r2SCAN+rVV10 predicts that monoclinic Mg2Te13 [C2, monoclinic] has a density of 5.77 g/cm³ and a cohesive energy of 2.65 eV/atom.
G0W0@PBEsol predicts that orthorhombic MoON [Pmn2_1, orthorhombic] (start: PBEsol) has a lifetime of electrons at 2 eV by G0W0 from PBEsol of 2.1 fs, an inelastic mean free path of electrons at 2 eV by G0W0 from PBEsol of 0.6 nm, a lifetime of holes at 2 eV by G0W0 from PBEsol of 7.0 fs, an inelastic mean free path of holes at 2 eV by G0W0 from PBEsol of 1.9 nm and an inelastic mean free path of electrons at 5 eV by G0W0 from PBEsol of 0.4 nm.
Ziman's formula (on r2SCAN's electron-phonon coupling, with PBEsol's spin-orbit correction) gives tetragonal ThRh2Zn [P4/mmm, tetragonal] (spin-orbit: if heavy) a rise of the phonon-limited resistivity with temperature at 300 K in r2SCAN, with any correction for spin-orbit coupling of 0.348 % per K.
r2SCAN predicts that a (010)-oriented surface of orthorhombic Zn5Ga20O2N22 [Imm2, orthorhombic] has a surface energy of 0.92 J/m².
HSE06, with r2SCAN's spin-orbit correction gives hexagonal ordered GaSe0.75S0.25 [P6_3/mmc, hexagonal] (wavelength: 405, thickness: 500, diameter: 20, bias: 1.2, gap: HSE06, bands: semilocal) a calculated band gap in the photodiode of 1.97 eV.
HSE06 gives foordite (SnNb2O6) a calculated least direct gap of 2.61 eV.
HSE06 gives monoclinic LiAlW2Si3N8 [Pm, monoclinic] a calculated least direct gap of 2.29 eV and a calculated band gap with spin-orbit coupling of 2.20 eV.
r2SCAN+U predicts that orthorhombic Mo2O5 [Cmm2, orthorhombic] has a largest atomic moment of 0.40 μB, a magnetisation of 0.00 T and a lead of parallel spins over the best other order of -125 meV per magnetic atom.